| Formula | Space group | Method | Result | measured |
|---|---|---|---|---|
| CuCdO$_{2}$Br | Cmcm | r²SCANh | calculated smallest direct band-gap energy E$_{g}$,dir 1.68 eV; density 5.88 g cm⁻³ | - |
| CaBe$_{2}$N$_{2}$ | I4/mcm | r²SCANh | calculated smallest direct band-gap energy E$_{g}$,dir 3.74 eV; density 2.74 g cm⁻³; energy relative to competing phases -95 meV per atom | - |
| BaAl2Te4 | I422 | hybrid DFT (HSE06) | calculated smallest direct band-gap energy E$_{g}$,dir 2.46 eV | - |
| NaScRhAs | F$\bar{4}$3m | hybrid DFT (HSE06) | calculated smallest direct band-gap energy E$_{g}$,dir 0.10 eV | - |
| RbAuO | I4/mmm | hybrid DFT (HSE06) | calculated smallest direct band-gap energy E$_{g}$,dir 2.84 eV | - |
| Cs$_{3}$BP$_{2}$ | C2/c | hybrid DFT (HSE06) | calculated smallest direct band-gap energy E$_{g}$,dir 2.55 eV | - |
| LiTlHgSe2 | I-4m2 | hybrid DFT (HSE06) | calculated smallest direct band-gap energy E$_{g}$,dir 1.90 eV | - |
| orthorhombic LaTaO$_{4}$ | - | hybrid DFT (HSE06) | calculated smallest direct band-gap energy E$_{g}$,dir 5.03 eV | - |
| BaWSiN4 | I-4 | hybrid DFT (HSE06) | calculated smallest direct band-gap energy E$_{g}$,dir 4.07 eV; density 5.44 g cm⁻³; energy relative to competing phases -75 meV per atom | - |
| wurtzite CdS | P63mc | r²SCANh | calculated smallest direct band-gap energy E$_{g}$,dir 2.22 eV; density 4.74 g cm⁻³; energy relative to competing phases -434 meV per atom | band gap 2.4 eV (greenockite), density 4.82 g/cm³ (greenockite, hexagonal) |
| CsAu | P213 | hybrid DFT (HSE06) | calculated smallest direct band-gap energy E$_{g}$,dir 2.62 eV | - |
| SF4 | I-43m | r²SCAN+D4 | calculated smallest direct band-gap energy E$_{g}$,dir 4.96 eV | - |
| Tl$_{2}$MnTeO$_{6}$ | P$\bar{3}$1c | r²SCAN+rVV10 | calculated smallest direct band-gap energy E$_{g}$,dir 1.34 eV | - |
| MgBe$_{2}$Nb$_{2}$S$_{6}$ | Pm | DFT (r2SCAN) | calculated smallest direct band-gap energy E$_{g}$,dir 1.44 eV | - |
| TlCaCl$_{3}$ | Pm$\bar{3}$m | hybrid DFT (HSE06) | calculated smallest direct band-gap energy E$_{g}$,dir 5.45 eV; density 3.74 g cm⁻³; energy relative to competing phases 36 meV per atom | TlCaCl3 (phase not stated): density 3.77 g/cm³ |
| Cu2AlBS4 | Pmn21 | hybrid DFT (HSE06) | calculated smallest direct band-gap energy E$_{g}$,dir 2.81 eV | - |